crystal	space group	theory	total DOS at the Fermi energy calculated with SOC [per eV per atom]
MnTeSe	F-43m	r²SCAN	0.22